Calculated properties

Task: estimate the GGA-PBEsol result for a neutral S-on-Se antisite (site 1 of 3) in Zn6S2Se3Te [P3m1] (36-atom cell, from the pure elements).
Answer: E_form -0.28 eV

Q: What does r2SCAN meta-GGA give for neutral Nb on the Ru site (next to 1 Nb, 3 Ta and 4 Ti) in rhombohedral Ti2TaNbRu4 [No. 166] (32-atom cell, μi = μi(pure element))?
A: The E_form is 0.00 eV.